Computed values

We ran ωB97M-V//ωB97X-D3(BJ) on the gas-phase dissociation Cu(OH)(dmap) → Cu(OH) + dmap (dmap: 1-dimethylamino-2-propoxo) (remark: not checked against measurements) and found that its bond cleavage energy at 0 K is 3.26 eV. We ran r²SCAN on Pb incorporated on the Si sublattice in beta-trisilicon tetranitride (net magnetization 1 μB (q = -1), 0 μB (q = -2)) (remark: one charge is never the lowest (negative U); it has rearranged away from the named sites; such values missed their lab check) and found that its E_rel (q = -1, from the q = -2 geometry) is 0.67 eV and its E_rel (q = -2, from the q = -1 geometry) is 2.89 eV. When InGaZnO4 (R3m) doped with zirconium to 7.7×10²⁰ atoms/cm³ (6.25% of the indium sites) (host crystal with unmixed Ga and Zn layers at its undoped r2SCAN lattice constants, regularly spaced neutral dopants, without spin-orbit effects) is calculated with TASK on r2SCAN geometries (remark: not checked against measurements), the E_F relative to the CB edge is 0.903 eV. We ran r²SCAN on the asymmetric 54.0° grain boundary (-2 -11 8)/(-4 -1 2) (Σ63) in fcc Ir (remark: a lower structure may exist) and found that its radius of the largest sphere containing no nuclei is 2.25 Å. We ran rev-vdW-DF2 on the surface reaction AlHCl_ads → AlH_ads + Cl_ads on single-crystal W(110) (remark: this method missed its lab check) and found that its transition-state energy relative to the adsorbed reactant is 0.46 eV. We ran LAK on cubic LiPd2Sn (Fm-3m) (r2SCAN-optimized geometry) (remark: the lattice has imaginary phonons at 295 K in one or more functionals) and found that its ρλ at constant λ is 8.27 ×10⁻¹⁶ Ω m². When O-vacancy defect near the interface of an amorphous SiO2 film on amorphous InGaZnO4 (model #2) (mixed Ga/In/Zn coordination (1/1/1), 3.4 Å inside a-InGaZnO4 from interface 2, E_F at the top of the a-InGaZnO4 valence band, μ set by molecular O2) is calculated with r²SCAN (remark: one site in one model; not checked against measurements), the E_form(q = +1) is 2.96 eV and the E_form(q = 0) is 4.21 eV. We ran HSE06 on r2SCAN geometries on a Ga atom (bonded to 4 O at 1.84 to 1.90 Å) in a-InGaZnO4 at a low density of 4.75 g/cm³ (defect-free quenched configuration #2) (remark: such values missed their lab check; a learned potential made the glass) and found that its ⁷¹Ga QCC (C_Q) is 15.6 MHz. When BH3 adsorbate on a clean NiAl(110) substrate (molecular adsorbate, areal density 1.08 nm⁻²) is calculated with RPBE, the shortest bond from adsorbate B to surface Ni is 2.17 Å. When interstitial H at the coherent twin boundary on (111) in BAs (F-43m) (a rotation twin, charge +1) is calculated with r²SCAN, the net atomic charge of H from Bader analysis, lowest-energy site in the fault is -0.48 e, the nearest-neighbour distance of H at the lowest-energy site in the fault is 1.272 Å, the Q_Bader(H), far from the fault is -0.49 e and the shortest bond length of H in the bulk-like region away from the fault is 1.267 Å. When the asymmetric 74° grain boundary (-2 -8 5)/(6 -2 9) in L10 TiAl is calculated with r²SCAN (remark: a lower structure may exist; without spin, though a magnetic state lies lower), the radius of the largest sphere containing no nuclei is 2.26 Å. We ran transition-state theory on ωB97M-V//r2SCAN+rVV10 on the reaction Ru(tmm)(CO)3 → Ru(tmm)(CO)2* + CO (Ru(tmm)(CO)3 = tricarbonyl(trimethylenemethane)ruthenium) at a full inhibitor layer of butanoic acid (bound by nPrCOOH + OH* → C4H7O2* + H2O; 0.7 per nm²) on methylated a-SiO2 (SiOCH model) with 2.8 Si-CH3 and 1.4 OH per nm² (at a gas pressure of 10 Pa, in a 1.45 nm² simulation cell) (remark: not checked against measurements; one patch of a glass that a learned potential made; the slab may have a lower form; with estimated vibrations) and found that its Arrhenius activation energy for product desorption into the gas phase at 250 °C is 0.17 eV and its log10 of the rate coefficient for desorption of the gaseous product in s⁻¹ at 250 °C is 12.4. When tetragonal YPd5Al2 (I4/mmm) (r2SCAN-optimized geometry) is calculated with r2SCAN + Boltzmann transport with a constant mean free path (remark: not checked against measurements), the three-axis-averaged transverse orbital Δρ/ρ(0) at Bℓ = 100 T nm (ℓ the mean free path) is 0.85 %, the three-axis-averaged transverse orbital Δρ/ρ(0) at Bℓ = 1000 T nm (ℓ the mean free path) is 30 %, the longitudinal orbital magnetoresistance Δρ/ρ at Bℓ = 100 T nm, averaged over three axes is 0.32 % and the longitudinal orbital magnetoresistance Δρ/ρ at Bℓ = 1000 T nm, averaged over three axes is 10 %. When the reaction RuCp2 → C10H9Ru* + H* (dissociative adsorption) on Pt(111), with a quarter layer of O in fcc hollows (2×2) (1.07 nm² simulation cell) is calculated with rev-vdW-DF2//r2SCAN+rVV10 (remark: not checked against measurements; its electronic state is in doubt), the energy of the product relative to the separated reactants is -0.88 eV and the ΔE_rxn from the separated reactants to the product, at the most favourable site found is -1.31 eV. When an O atom (bonded to 2 In and 2 Ga at 1.96 to 2.24 Å) in amorphous In-Ga oxide (In:Ga = 1:5) (defect-free, quenched sample 2) is calculated with LAK on r2SCAN geometries (remark: such values missed their lab check; a learned potential made the glass), the ¹⁷O quadrupolar coupling constant C_Q is -2.85 MHz. When the gas-phase F-loss channel [CH2FCHF2]⁺ → [CHF2CH2]⁺ (isomerized) + F (parent molecule: 1,1,2-trifluoroethane) is calculated with ωB97M-V//ωB97X-D3(BJ) (remark: not checked against measurements), the ΔE_diss(0 K) is 0.85 eV.